First-principles data

MoPt2-type Pt2W, Bi atom occupying a W lattice site (Bi_{W}), 1-in-9 replacement / N12 / substitutional energy 1.95 eV
CuSr2O2ClBr (No. 107), La atom occupying a Sr lattice site (La_{Sr}) (site 1 of 2), 1-in-10 replacement / SCAN+rVV10 (remark: doubtful: it includes the strain energy of another functional's geometry) / substitutional energy -1.71 eV
La8Ge5Te (I-4), Pb substituting for Ge (site 1 of 2), 1 in 10 / r2SCAN meta-GGA / substitutional energy 0.48 eV
Zn3Cd2O5 (No. 44), Al atom occupying a Zn lattice site (Al_{Zn}) (site 1 of 2), 1-in-9 replacement / N12 (remark: doubtful: it includes the strain energy of another functional's geometry) / substitutional energy -3.29 eV